With r²SCAN+SOC, we obtain for the (10-10) surface of LaPdIn (P-62m) (6.6 Å film) a density of states within about 0.2 eV of the Fermi energy of 0.677 states/eV per atom.
Calculations on the (010) surface of orthorhombic MnNiGe (Pnma) (7.3 Å film) with PBEsol (remark: doubtful) yield a density of states within about 0.2 eV of the Fermi energy of 0.707 states/eV per atom.
With r2SCAN, we obtain for MnNi5(10-10) surface (P-62m) (11.1 Å film) a density of states within about 0.2 eV of the Fermi energy of 0.805 states/eV per atom, a degree of spin polarisation around E_F of -54.56 % and a largest atomic spin magnetic moment of 3.639 Bohr magnetons.
Calculations on RuPdGa2(110) surface (P4/mmm) (10.8 Å film) with HSE06 (remark: doubtful) yield a density of states within about 0.2 eV of the Fermi energy of 0.326 states/eV per atom.
With HSE06, we obtain for ZrRhAs(10-10) surface (P-62m) (11.5 Å film) (remark: doubtful: the cell's symmetry or starting geometry may have kept it from a lower structure) a density of states within about 0.2 eV of the Fermi energy of 0.428 states/eV per atom.
With N12, we obtain for the (010) surface of BaPtZn3 (Cmc21) (18.0 Å film) a density of states within about 0.2 eV of the Fermi energy of 0.512 states/eV per atom.
Calculations on a (0001) film of Ni2Sn3 (about 11 Å thick, with Au for the outermost Ni) with HSE06 yield a density of states within about 0.2 eV of the Fermi energy of 0.445 states/eV per atom.
With PBEsol, we obtain for TiRu2Ge(110) surface (Fm-3m) (4.3 Å film) a density of states within about 0.2 eV of the Fermi energy of 0.721 states/eV per atom.
With LDA, we obtain for HfTiNbSi6 (Imm2) a density of states within about 0.2 eV of the Fermi energy of 0.611 states/eV per atom.
Calculations on the (110) surface of CaCuO2 (Cmmm) (18.9 Å film) with optB86b-vdW yield a density of states within about 0.2 eV of the Fermi energy of 0.489 states/eV per atom.
Calculations on the (100) surface of RuO2 (P42/mnm) (8.9 Å film) with r2SCAN yield a density of states within about 0.2 eV of the Fermi energy of 0.499 states/eV per atom.
Calculations on Ru (R-3m) with rev-vdW-DF2 yield a density of states within about 0.2 eV of the Fermi energy of 0.890 states/eV per atom and a Fermi-surface average of v_F of 5.367 10⁵ m/s.